DFT results

When gamma-Mo4O11 (space group Pnma) is calculated with HSE06, the theoretical density is 4.12 g/cm³.

We ran HSE06 on trigonal Ca4Bi2O9 (space group P-3c1) and found that its calculated direct band gap is 3.39 eV, its theoretical density is 5.56 g/cm³ and its formation energy with respect to competing phases is -34 meV atom⁻¹.

When monoclinic Ag2CdSiSe2S2 (space group C2) is calculated with r2SCAN+rVV10, the bulk modulus B is 56 GPa.

We ran Meep, on r2SCAN on BaPtBi (space group P-6m2) and found that its wire grid polarizer contrast ratio at 365 nm is 22.6 dB and its pass-axis transmittance of the wire grid at 365 nm is 66 %.